According to PBE, wurtzite ZnSe (-3% (0001) biaxial strain) has a strain along the (0001) plane normal of 1.807 %.
According to LDA, Ge7 Si5 Sn2 [Imm2] (ordering with Imm2 symmetry, 48% of pairs unlike) (remark: doubtful: it includes the strain energy of another functional's geometry) has a heat of formation of 0.0 eV per atom.
According to HSE03, Co1 Cs1 F4 Li1 [P4/mmm] (at 3 gigapascals) has a total magnetic moment per atom of 0.0 Bohr magnetons per atom.
At the r²SCAN level, K2VTa6O18 [C2/m] shows a highest spin moment of any atom of 0.950 Bohr magnetons.